Calculated properties

PtCu₅ (P2/m) by r²SCAN → theoretical band gap Eg 0.0 eV
Ir4As4TeSe3 (R3) by HISS → theoretical band gap Eg 2.2 eV
ordered Mg₀.₇₅Zn₀.₂₅Se (Amm2), under biaxial strain of +2% in the (010) plane by WC → theoretical band gap Eg 1.8 eV
Ba₃SrAsSe₂I (Pm) by GGA-PBEsol → theoretical band gap Eg 0.3 eV
BaPb₂N₂ (P3̄m1) by HSE → theoretical band gap Eg 1.0 eV
LaCoPoO₆ (P312), under biaxial strain of +1.5% in the (0001) plane by HISS → theoretical band gap Eg 3.5 eV
Sc₄TiO₄ (I4/m) by GGA-PBEsol → theoretical band gap Eg 0.0 eV
BeZn₄SeTe₄ (Imm2) by HSE → theoretical band gap Eg 2.3 eV